Simulation summary

Q: What does PBEsol give for orthorhombic GaFe2Mn (Immm)?
A: The atomic volume is 11.6 Å³/atom.

Task: estimate the HSE06 result for trigonal CrCdTlCl6 (P312).
Answer: atomic volume 29.5 Å³/atom

Q: What does r2SCAN give for orthorhombic Pd4Fr8SbAs3 (Imm2)?
A: The atomic volume is 39.9 Å³/atom.

Task: estimate the PBEsol result for orthorhombic Al3Fe5 (Cmmm).
Answer: atomic volume 11.1 Å³/atom